With DFT (r2SCAN), we obtain for an O atom (bonded to 1 Ga and 2 Zn; 2.32 Å from the defect) at interstitial H (charge -1; as H on metal; nearest metals In at 1.7 Å, Ga at 2.6 Å, Zn at 2.7 Å, Ga at 2.8 Å and Zn at 3.1 Å) in amorphous InGaZnO_x (In/Ga/Zn molar ratio 2/1/3) (remark: not checked against measurements; a learned potential made the glass; usually not the lowest form at this charge; includes a lasting rearrangement of the glass; without the cell's charged background, about 0.2 eV higher per unit of positive charge; with the core hole its sign may differ) an initial-state O 1s binding-energy shift (relative to its element's mean in the defect-free film) of -0.13 eV and an initial-state O 1s binding-energy shift (relative to the same atom without the defect) of -0.31 eV.
Calculations on C on O's site next to interstitial H in bixbyite In2O3 (Ia-3) (in its lowest form at each charge) with DD-r²SCAN (remark: not checked against measurements) yield a relaxation volume (charge -1, Fermi level at the valence band top) of 7.6 Å³, a relaxation volume (charge -1, Fermi level at the conduction band bottom) of 1.9 Å³, a slope of the formation energy with tensile biaxial strain in the (001) plane (charge -1, Fermi level at the valence band top, minimum over orientations) of -107 meV/%, a slope of the formation energy with tensile biaxial strain in the (001) plane (charge -1, Fermi level at the valence band top, maximum over orientations) of -70 meV/%, a slope of the formation energy with tensile strain under uniaxial stress along [110] (charge -1, Fermi level at the valence band top, minimum over orientations) of -43 meV/% and a slope of the formation energy with tensile strain under uniaxial stress along [110] (charge -1, Fermi level at the valence band top, maximum over orientations) of -22 meV/%.
With r²SCAN+rVV10, we obtain for butyltrihydroxysilane adsorbed on OH-terminated amorphous HfO2 (6.7 OH nm⁻²) (1.19 nm² of surface per supercell) (remark: one patch of a glass that a learned potential made) a shortest distance from the molecule's O to the surface's Hf of 2.37 Å, a shortest distance from the molecule's H to the surface's O of 1.63 Å, a shortest distance from the molecule's O to the surface's H of 2.23 Å, an elongation of the molecule's most stretched O-H bond on adsorption of 4 % and a net Bader charge of the adsorbed molecule of -0.03 e.
With harmonic transition-state theory on optB88-vdW//rev-vdW-DF2, we obtain for the SiCl3CH3* fragmentation step giving CH3* + SiCl3* on an Ru(0001) slab (remark: the same calculation in rev-vdW-DF2 missed its lab check on barriers; further bonds break past the saddle) a log10 of the forward rate constant in s⁻¹ (200 °C) of 6.0, a log10 of the forward rate constant in s⁻¹ (300 °C) of 7.0, a log10 of the forward rate constant in s⁻¹ (400 °C) of 7.7, a log10 of the backward rate constant in s⁻¹ (300 °C, per site at unit coverages) of -3.7 and a log10 of the reaction probability per collision from the gas (300 °C) of -3.3.
With DD-RSH-CAM, we obtain for an Al substitutional on Si (Al_{Si}) in ordered Ge0.25Si0.75 (P-4m2) (ordered alloy, Wyckoff 2g, site coordination 2 Si + 2 Ge, d_avg = 2.38 Å) (remark: may be too deep; this method missed its lab check) a transition level above valence band (0/-1) of 0.24 eV and a transition level below conduction band (0/-1) of 0.65 eV.
Calculations on diffusion of the interstitial O in bulk L12 Al3Sc with DFT (r2SCAN) (remark: not checked against measurements) yield a migration barrier of 0.59 eV.
Calculations on interstitial F at the Σ5(210)[001] STGB in CsCl-type NiAl (areal solute density 5.45 atoms/nm²) with LAK + Landauer transport (remark: the same calculation in r2SCAN missed its lab check on pure metals' clean boundaries; the solute changed the boundary's structure; may not be converged) yield a specific resistance added to the clean boundary's of 0.961 fΩ m², a specific resistance of 1.81 fΩ m², a mean electron reflection probability of 64.8 % and a Landauer conductance per area of 0.3574 ×10¹⁵ S/m².
With r²SCAN+rVV10, we obtain for the reaction C4H7O2* + H* → nPrCOOH at a full inhibitor layer of butanoic acid (bound by nPrCOOH + OH* → C4H7O2* + H2O; 4.5 per nm²) on amorphous Al2O3 with 7.2 OH per nm² (1.11 nm² cell) (remark: one patch of a glass that a learned potential made; the slab has a lower form) a Bader charge of the reacting H atom at the transition state of 0.69 e.
With scalar-relativistic LDA, we obtain for a free pair of neutral hafnium and iridium atoms (lowest-energy state found, separate α and β spatial orbitals) (remark: unlike r2SCAN's) a net number of unpaired spins (0.6 Å apart) of 3 and a net number of unpaired spins (0.9 Å apart) of 1.
With harmonic transition-state theory on r²SCAN+rVV10//rev-vdW-DF2, we obtain for the dissociation of adsorbed SiCl2 into adsorbed SiCl and Cl on the Co/Si-terminated CoSi(100) surface (remark: the same calculation in rev-vdW-DF2 missed its lab check on barriers; the saddle has no imaginary mode on a rigid slab; the slab's lower magnetic state isn't used) a log10 of the forward rate constant in s⁻¹ (200 °C) of 10.1, a log10 of the forward rate constant in s⁻¹ (300 °C) of 10.5, a log10 of the forward rate constant in s⁻¹ (400 °C) of 10.8, a log10 of the backward rate constant in s⁻¹ (300 °C, per site at unit coverages) of 10.5 and a log10 of the reaction probability per collision from the gas (300 °C) of 0.0.
Calculations on an In atom (bonded to 6 O; 3.96 Å from the defect) at an O vacancy holding one H (charge +1; as H on metal; the missing O was bonded to 1 In, 1 Ga and 1 Zn; nearest metals Zn at 1.9 Å, In at 2.2 Å, Zn at 2.7 Å, Ga at 2.9 Å and In at 3.2 Å) in underdense amorphous InGaZnO4 of density 5.24 g/cm³ with HSE06 on r²SCAN geometries (remark: such values missed their lab check, which had only other elements; a learned potential made the glass) yield a quadrupole coupling C_Q of ¹¹⁵In of -139 MHz.
With RPBE on rescaled rev-vdW-DF2 geometries, we obtain for substitutional Ta at a site 4.6 Å below the Nb(110) surface (remark: the same calculation in rev-vdW-DF2 missed its lab check on pure metals) a substitution energy (Ta taken from solid Ta, Nb returned to solid Nb) of -0.02 eV.
Calculations on the process NCl3(g) + e⁻ → NCl2(g) + Cl⁺(g) + 2e⁻ with CCSD(T)//ωB97X-D3(BJ) (remark: not checked against measurements) yield a thermochemical threshold energy at 0 K of 14.35 eV.
With hybrid DFT (HSE06), we obtain for a substitutional Cl atom (Cl_{C}) in C (Fd-3m) (charge -2, spin 1/2, about Cs symmetry, nucleus: C with 4 C at 1.53 to 1.59 Å, 4.56 Å from the atom with the most spin) an isotropic ¹³C hyperfine coupling a of 25.1 MHz, an axial ¹³C hyperfine coupling b (A∥ = a + 2b) of 0.46 MHz, a net spin on the atom (in its Voronoi cell) of 0.011 electrons, a net s spin on the atom (in its PAW sphere) of 0.003 electrons and a net p spin on the atom (in its PAW sphere) of 0.001 electrons.
Calculations on the reaction [C6H3N3]H* + RuO4 → [C6H3N3]ORuO2(OH)* at a full inhibitor layer of benzotriazole (bound by benzotriazole → C6H4N3* + ½ H2; 4.7 per nm²) on pristine Cu(111) (at a gas pressure of 10 Pa, in a 1.48 nm² simulation cell) with transition-state theory on optB88-vdW//r²SCAN+rVV10 (remark: not checked against measurements; from a constrained structure, not a true saddle; with estimated vibrations) yield a log10 of the reverse rate constant in s⁻¹ (250 °C) of -3.2 and a log10 of the reaction probability per collision (250 °C) of -4.8.
With r²SCAN ΔSCF on r²SCAN+rVV10 geometries, we obtain for a Cl atom (bonded to Ta; Cl-Ta 2.27 Å) of intact adsorbed TaCl5 on bare NiSi (010) substrate (Pnma axes, b < a, c) (coverage 0.89 × 10¹⁴ cm⁻²) (remark: not checked against measurements; the thin slab distorts; the surface is metastable, as it has a lower form; at best metastable, as a reacted form is lower) a core-level Cl 2p3/2 binding-energy shift (relative to Cl bonded to Ta in gaseous TaCl5, 2.32 Å from its heavy neighbour, after adding the adsorbate-free surface's work function) of -1.88 eV, an initial-state part of the Cl 2p3/2 shift (relative to Cl bonded to Ta in gaseous TaCl5, 2.32 Å from its heavy neighbour, after adding the adsorbate-free surface's work function) of 0.35 eV and a final-state (screening) part of the Cl 2p3/2 shift (relative to Cl bonded to Ta in gaseous TaCl5, 2.32 Å from its heavy neighbour, after adding the adsorbate-free surface's work function) of -2.23 eV.
Calculations on the reaction Sb (second layer) + Ge (top layer) → Sb (top layer) + Ge (second layer) (direct exchange between the top two layers; the two bonded atoms swap places directly, with no adatom or vacancy to help) on bare Ge(001)-2×1 surface (slab model with a 2.56 nm² lateral cell) with HSE06-D3(BJ)//r²SCAN+rVV10 (remark: not checked against measurements; a bare dimer is flat rather than buckled in some state; the reference surface relaxed to a lower form) yield a reaction energy of -0.54 eV.
Calculations on Pca21-phase ZrO2 with tin on 6.25% of its cation sites and charge-uncompensated vacancies on 1.56% of its O sites (cell and ions relaxed to zero stress, single Zr30Sn2O63 SQS cell) with r²SCAN+rVV10 (remark: not checked against measurements) yield a Hill bulk modulus of 190 GPa and a Hill shear modulus of 101 GPa.
Calculations on NO on Se's site in free-standing monolayer 2H-WSe2 with rev-vdW-DF2 (remark: not checked against measurements) yield a formation energy when neutral (from N2 gas, O2 gas and solid Se) of 0.64 eV.
Calculations on CH3NH* → CH3* + NH* on the Al-terminated γ-TiAl (110) surface with harmonic transition-state theory on RPBE//rev-vdW-DF2 yield a log10 of the forward rate constant in s⁻¹ (200 °C) of -4.6, a log10 of the forward rate constant in s⁻¹ (300 °C) of -1.4, a log10 of the forward rate constant in s⁻¹ (400 °C) of 0.9 and a log10 of the backward rate constant in s⁻¹ (300 °C, per site at unit coverages) of -6.7.
Calculations on CuAuSn (I4/mmm) (r2SCAN structure) with hybrid DFT (HSE06) yield a product ρλ of resistivity and mean free path (constant mean free path, along a) of 9.20 ×10⁻¹⁶ Ω m², a product ρλ of resistivity and mean free path (constant mean free path, along c) of 15.9 ×10⁻¹⁶ Ω m² and a product ρλ of resistivity and mean free path (constant mean free path, from the conductivity's mean over directions) of 10.7 ×10⁻¹⁶ Ω m².
With hybrid DFT (HSE06), we obtain for Sc on Si's site in alpha-quartz SiO2 (P3221) (charge 0, spin 1/2, about C1 symmetry, nucleus: Si with 4 O at 1.60 to 1.63 Å, 4.17 Å from the atom with the most spin) (remark: HSE06, which gave the structure, may spread the hole too far) a net spin on the atom (in its Voronoi cell) of 0.000 electrons.
With optB88-vdW//rev-vdW-DF2, we obtain for the dissociation of adsorbed C2H4 into adsorbed CH2CH and H on C-precovered Rh(111) (4.0 C atoms per nm²) (slab area 1.01 × 10⁻¹⁴ cm² per cell) (remark: the same calculation in rev-vdW-DF2 missed its lab check on clean surfaces' barriers) an activation barrier from the adsorbed reactant of 0.71 eV, a reverse activation barrier from the separately adsorbed products of 0.42 eV and an energy of the transition state less that on the clean surface, both relative to the gas of 0.27 eV.
Calculations on an O atom (neighbours Ga at 1.91 Å (which has 5 O), Ga at 2.13 Å (5 O), Ga at 2.23 Å (5 O), In at 2.25 Å (5 O)) in amorphous InGaZnO_x (In/Ga/Zn molar ratio 4/2/3) (undefected host, quenched structure no. 6) with HSE06 ΔSCF on r²SCAN geometries (remark: not checked against measurements; a learned potential made the glass) yield a core-level O 1s binding-energy shift (relative to its element's mean in the defect-free film) of 0.24 eV.
Calculations on the recoil ejection of GeCl from the surface of chlorine-terminated germanium (100) in the 2×1 reconstruction (one Cl at each end of every dimer) (GeCl group with 3 Ge–Ge bonds to the solid and its Ge at 2.03 Å below the outermost atom, launched as a whole along the outward normal, 1.28 nm² surface cell, T = 0 K) with PBEsol on r²SCAN geometries (remark: the same calculation in r2SCAN missed its lab check on differences between elements' cohesive energies) yield a frozen-atom removal energy (to take neutral GeCl far away with every atom frozen) of 4.69 eV.
With hybrid DFT (HSE06), we obtain for isolated F adatom on an unsupported SnO monolayer (remark: such values missed their lab check) a transition level above valence band (+1/-1) of 1.56 eV, a transition level below conduction band (+1/-1) of 2.43 eV and a transition level relative to the vacuum level (+1/-1) of -4.54 eV.
With rev-vdW-DF2, we obtain for an adlayer of HfCp on Hf/N-terminated HfN(100) (slab area 1.03 × 10⁻¹⁴ cm² per cell) (remark: the program warned about an electronic state) a work function (4.9 per nm²) of 3.23 eV and a mean Bader charge per adsorbate (4.9 per nm²) of 0.10 e.
Calculations on the gas-phase dissociation AlMe3(C2H4)⁻ → AlMe2(C2H4)⁻ + CH3 with ωB97M-V//ωB97X-D3(BJ) (remark: not checked against measurements) yield a dissociation energy at 0 K of 2.02 eV.
Calculations on a Cu interstitial (Cu_{i}) in wurtzite InN (at Δμ(Cu) = -0.23 eV vs. the element) with r²SCAN with HSE06 band edges (remark: an unsure finite-size correction; a lower state may be missing; not checked against measurements) yield a formation energy with Fermi level at valence band top (charge +1) of 1.21 eV and a formation energy with Fermi level in mid gap of 1.55 eV.
Calculations on HfO2 with the monoclinic P21/c structure and dual cation substitution by Y (6.25%) and Nb (6.25%) (Hf28Y2Nb2O64 SQS supercell, one configuration, matched to the polar phase's (001) plane at -2% biaxial strain, own lowest-energy orientation) with r²SCAN+rVV10 yield a mean Born effective charge of Y of 3.98 e, a mean Born effective charge of Hf of 5.17 e, a mean Born effective charge of Nb of 6.19 e and a mean Born effective charge of O of -2.58 e.
Calculations on an In atom (bonded to 5 O; to 6 O without the defect; 2.28 Å from the defect) at an O vacancy (charge +2; the missing O was bonded to 3 In; nearest metals In at 2.3 Å, In at 2.5 Å, In at 2.6 Å, In at 2.6 Å and Ga at 3.5 Å) in amorphous In-Ga-O with In:Ga = 3:1 with DFT (r2SCAN) (remark: not checked against measurements; a learned potential made the glass; without the cell's charged background, about 0.2 eV higher per unit of positive charge; with the core hole its sign may differ) yield an initial-state In 1s binding-energy shift (relative to its element's mean in the defect-free film) of 0.19 eV and an initial-state In 1s binding-energy shift (relative to the same atom without the defect) of 0.32 eV.
Calculations on gaseous Ge2 (name: digermanium) with binary-encounter-Bethe (BEB) theory on Hartree-Fock orbitals with an ωB97M-V threshold (remark: not checked against measurements) yield a total electron-impact ionization cross section at 8 eV of 0.165 Å², a total electron-impact ionization cross section at 10 eV of 1.83 Å², a total electron-impact ionization cross section at 12 eV of 3.31 Å², a total electron-impact ionization cross section at 15 eV of 5.08 Å², a total electron-impact ionization cross section at 20 eV of 7.15 Å² and a total electron-impact ionization cross section at 30 eV of 9.07 Å².